## Ag2HgSnTe3S in No. 8, point defect F_Te, position 2a, x/a = 0.64, y/b = 0, z/c = 0.19
r2SCAN+rVV10 with HSE06 band edges results
(+1/0) level relative to the valence band maximum: 0.55 eV
(+1/0) level's depth below the conduction band minimum: 0.01 eV

## baddeleyite-type HfO<sub>2</sub>, lutetium atom occupying a hafnium lattice site neighboring interstitial copper
PBE0 results
(+2/+1) level relative to the valence band maximum: 1.22 eV
(+1/0) level relative to the valence band maximum: 3.06 eV
(0/-2) level relative to the valence band maximum: 5.42 eV

## cubic diamond (C), platinum on a lattice site
r2SCAN with HSE06 band edges results
(-1/-2) level relative to the valence band maximum: 5.09 eV
(-1/-2) level's depth below the conduction band minimum: 0.22 eV

## ordered Hf<sub>0.5</sub>Zr<sub>0.5</sub>O<sub>2</sub> in Cmmm, no. 65, vacant zirconium site
HSE06 results
(+2/+1) level relative to the valence band maximum: 0.16 eV
(+2/+1) level's depth below the conduction band minimum: 5.14 eV
(+1/0) level relative to the valence band maximum: 1.01 eV
(+1/0) level's depth below the conduction band minimum: 4.30 eV
(0/-1) level relative to the valence band maximum: 1.19 eV
(0/-1) level's depth below the conduction band minimum: 4.11 eV